clean W(110), reaction C6H6N* + NH3 → aniline + NH2* at a full inhibitor layer of aniline (bound by aniline → C6H6N* + ½ H2; 2.7 per nm²), 1.48 nm² periodic slab model by r2SCAN+rVV10 (remark: this method missed its lab check on layers' densities and losses) -> transition-state energy relative to the separated reactants 0.31 eV, reaction energy from the separated reactants to the adsorbed products 0.26 eV, reaction energy including product desorption, relative to the separated reactants 1.60 eV, reaction energy for desorption of the gaseous product 1.34 eV
amorphous SiO2 with 4.1 OH per nm², carrying the product of O-H* + Mo(PhEt)2 → O-Mo(PhEt)(PhEt·H)*, reaction Mo(PhEt)(PhEt·H)* + H2 → MoH(PhEt)* + PhEt·H2, 1.45 nm² cell, gas at 10 Pa by transition-state theory on ωB97M-V//r2SCAN+rVV10 (remark: not checked against measurements; a lower path may exist; one patch of a glass that a learned potential made; the precursor's own reaction is doubtful; the slab has a lower form) -> lg(r_net / s⁻¹) per site, competing pathways excluded, T = 150 °C -12.1